DFT results

With PET-OMat-S (machine-learned potential), we obtain for the (010) surface of ReFeP in Pnma (7.5 Å film) an E_surf of 2.7 J/m^2. Calculations on a (100)-oriented CsLiMgS2 surface in I-4m2 (6.2 Å thick layer) with HSE yield an EA of 2.5 eV. With GGA-PBEsol, we obtain for Cu3Au-type SnNi3 a density of states N(E) averaged over approximately EF ± 0.4 eV of 0.849 states/eV per atom, a Voigt–Reuss–Hill shear modulus of 88.44 GPa, a VRH-averaged elastic modulus E of 229.5 GPa, an elastic modulus C11 of 274.8 GPa, an elastic modulus C12 of 146.1 GPa and an elastic modulus C44 of 109.4 GPa. Calculations on Pb4SSeTe2 in Cm with GGA-PBEsol (remark: doubtful) yield a mh* (harmonic average over directions) of 0.118 m_0. With GGA-PBEsol, we obtain for a phosphorus dopant on a tin site in cubic BaSnO3 (1/8 substitution) (remark: doubtful) a net spin magnetic moment per cell of 0.346 μB and a largest local spin magnetic moment μ_spin of 0.037 μB. Calculations on Te substituting for Se (4-fold site) in La2Se3 in P21/m (1 in 24) with MACE-MPA-0 (machine-learned potential) yield a ΔE_sub of 0.9 eV. With GGA-PBEsol, we obtain for NbAg2 in P6/mmm a density of states N(E) averaged over approximately EF ± 0.4 eV of 0.392 states/eV per atom. With HSEsol, we obtain for TiW2NbO8 in Pmm2 (remark: doubtful: it relaxed to a cell whose proportions differ from the given one's by over 8%) a density of states N(E) averaged over approximately EF ± 0.4 eV of 0.333 states/eV per atom.